Computed values

Calculations on Ac2H5 (space group I41/amd) with DFT (r2SCAN) yield a ρ × λ (worst axis) of 56.0 ×10⁻¹⁶ Ω m². Calculations on CuPtF6 (space group Cc) with DFT (r2SCAN) yield a minimum Cu–F interatomic distance of 1.89 angstrom and a minimum Pt–F interatomic distance of 1.92 angstrom. Calculations on Rb5NpS6 (space group C2/m) with r2SCAN with spin–orbit coupling yield a valence-band spin splitting of 0.00 meV, a spin-splitting coefficient αVB of 0.00 eV Å, a conduction-electron spin splitting of 0.00 meV and a conduction-band spin-splitting constant α of 0.00 eV Å. Calculations on Rh2SnTe (space group P21/c) with DFT (r2SCAN) (remark: metallic, and in good metals electrons carry most of the heat) yield a B/G of 2.60, a speed of longitudinal sound waves of 4.47 km s⁻¹, a transverse sound velocity of 2.26 km s⁻¹, an average sound velocity of 2.53 km s⁻¹, a ΘD of 283 K and a minimum lattice thermal conductivity of 0.71 W/(m·K).